clean (110) facet of W, reaction MoCl5 → MoCl4* + Cl* at a full inhibitor layer of octylphosphonic acid (bound by OctPO3H2 → PC8H18O3* + ½ H2; 5.4 per nm²), 1.48 nm² slab cell, gas phase at 10 Pa
functional: transition-state theory on r2SCAN+rVV10
remark: not checked against measurements; an inhibitor lifts off the surface, over an unknown barrier; each molecule is taken to wait as the bound ion; from a constrained structure, not a true saddle; includes a rearrangement of the surface; the adsorbed precursor is ionized, so this holds only at about one per cell; the inhibitors move aside, over an unknown barrier; the top may be a constrained point on the way into the layer; with estimated vibrations
activation energy for reaction out of the adsorbed state from the Arrhenius equation at 400 °C: 2.19 eV
log10 of the first-order pre-exponential factor for reaction of the adsorbed species in s⁻¹ at 400 °C: 11.4
log k (base 10, k in s⁻¹) for the surface reaction from the adsorbed state at 400 °C: -5.0